{"compound": "α-cristobalite SiO2(101) slab bearing 4.9 single silanols (≡Si-OH) per square nanometer of surface", "system": "band of the O-H stretch of weakly hydrogen-bonded OH bonded to Si (the higher in wavenumber of 2 such; 3 modes per cell) at the reacting site before the step O-H* + MoOCl4 → O-MoOCl3* + HCl, A_cell = 1.6 nm²", "method": "DFT (PBEsol)", "remark": "not checked against measurements; rough, from few k-points", "I_IR per cell (in-plane, x + y) [km/mol]": 1200}